According to r²SCAN+rVV10, the etch reaction ZnO(s) + 2 CH3OH(g) → Zn(OCH3)2(g) + H2O(g) of ZnO(s) in P63mc has an overall reaction energy per atom removed of 2.22 eV.

At the r²SCAN level, vacancy-mediated aluminum diffusion in tetragonal WSi2 in I4/mmm (substitutional on the Si site, paired with a Si vacancy, chemical potentials limited by the elemental phases or spontaneous vacancy formation, competing compounds neglected) (remark: this method missed its lab check; may not be converged with the cell's size; diffusion in real samples may be far faster) shows an activation energy of diffusion with equilibrium vacancies (W-rich) of 2.42 eV and an activation energy of diffusion with equilibrium vacancies (Si-rich) of 2.89 eV.

At the RPBE//rev-vdW-DF2 level, the dissociation of adsorbed CH3N(C)CH2CH2N(CH2)CH3 into adsorbed CH3N(C)CH2CH2N(CH)CH3 and H on the Al/Ni-terminated NiAl(110) surface (remark: not checked against measurements) shows a reaction energy (each species adsorbed separately) of 0.31 eV.

According to scalar-relativistic MP2, a single gas-phase pair of neutral Co and I atoms (lowest electronic state found, relative to the separated-atom limit) (remark: not checked against measurements) has an interaction energy (0.3 Å apart) of 8846.2 eV, an interaction energy (0.9 Å apart) of 255.4 eV, an interaction energy (1 Å apart) of 155.9 eV, an interaction energy (1.1 Å apart) of 95.89 eV, an interaction energy (1.2 Å apart) of 60.54 eV and an interaction energy (1.3 Å apart) of 39.72 eV.

At the r²SCAN+rVV10 level, a free-standing (100) film of 8 cation layers cut from rock salt (Fm-3m) MgO (2×2 cell, with 2 H2O taken up on each face per 35 Å² cell) (remark: not checked against measurements) shows a spacing between cation layers 1 and 2 (counted from the surface, mean of both faces) of 2.083 Å, a spacing between cation layers 2 and 3 (counted from the surface, mean of both faces) of 2.096 Å, a spacing between cation layers 3 and 4 (counted from the surface, mean of both faces) of 2.093 Å and a spacing between cation layers 4 and 5 (counted from the surface, mean of both faces) of 2.092 Å.

According to RPBE, an O vacancy near the interface of amorphous SiO2 on amorphous InGaZnO4 (model 2) (5.4 Å into the amorphous SiO2 from interface 1, total charge 0, reaction: Si-Si + HCl → Si-Cl + H-Si) (remark: one path at one site in one model; may include a change elsewhere in the stack; not checked against measurements) has an energy of the initial state relative to the neutral site alone and HCl in the gas of 0.59 eV, an energy of the transition state relative to the neutral site alone and HCl in the gas of 2.25 eV and an energy of the final state relative to the neutral site alone and HCl in the gas of 0.72 eV.

According to RPBE//rev-vdW-DF2, Ni(CH3N(CH3)CH2CHN(CH3)CH3)Cl2 on Si-terminated NiSi2(111) (remark: the same calculation in rev-vdW-DF2 missed its lab check; some starts fell apart, so it may be short-lived) has a formation energy (against Ni(s), CH4(g), NH3(g), HCl(g) and H2(g)) of 7.98 eV.

According to scalar-relativistic LDA, a single gas-phase pair of neutral Pd and Te atoms (lowest electronic state found, relative to the separated-atom limit) (remark: not checked against measurements) has an interaction energy (1.4 Å apart) of 41.54 eV, an interaction energy (1.5 Å apart) of 24.85 eV, an interaction energy (1.6 Å apart) of 14.11 eV, an interaction energy (1.8 Å apart) of 2.741 eV, an interaction energy (2 Å apart) of -1.787 eV and an interaction energy (2.2 Å apart) of -3.311 eV.